First-principles data

r2SCAN+rVV10 predicts that SrSn4Se8 (R-3m) (at 300 K) has an ω at 50% κ$_{ph}$ accumulation of 30 cm⁻¹ and an ω at 90% κ$_{ph}$ accumulation of 103 cm⁻¹. r2SCAN+rVV10 gives trigonal Ba3 S1 Te2 (No. 164) (at 600 K) an ω at 50% κ$_{ph}$ accumulation of 44 cm⁻¹ and an ω at 90% κ$_{ph}$ accumulation of 81 cm⁻¹. DFT-r2SCAN predicts that tetragonal strontium disulfide (No. 140) (at 600 K) has an ω at 50% κ$_{ph}$ accumulation of 69 cm⁻¹ and an ω at 90% κ$_{ph}$ accumulation of 140 cm⁻¹. DFT-r2SCAN gives cubic Cu6 S8 W1 Zr1 (No. 216) (at 300 K) an ω at 50% κ$_{ph}$ accumulation of 34 cm⁻¹ and an ω at 90% κ$_{ph}$ accumulation of 62 cm⁻¹. DFT-r2SCAN gives orthorhombic antiperovskite Ca$_{3}$GeO (No. 62) (at 300 K) an ω at 50% κ$_{ph}$ accumulation of 95 cm⁻¹ and an ω at 90% κ$_{ph}$ accumulation of 299 cm⁻¹. DFT-r2SCAN predicts that orthorhombic Ca2 N4 Sr1 W1 (No. 61) (at 600 K) has an ω at 50% κ$_{ph}$ accumulation of 40 cm⁻¹ and an ω at 90% κ$_{ph}$ accumulation of 105 cm⁻¹. r2SCAN+U gives orthorhombic Ca1 O5 V2 (No. 59) (at 300 K) an ω at 50% κ$_{ph}$ accumulation of 97 cm⁻¹ and an ω at 90% κ$_{ph}$ accumulation of 398 cm⁻¹. r2SCAN+U gives NiTa2O6 (P42/mnm) (at 600 K) an ω at 50% κ$_{ph}$ accumulation of 79 cm⁻¹ and an ω at 90% κ$_{ph}$ accumulation of 306 cm⁻¹.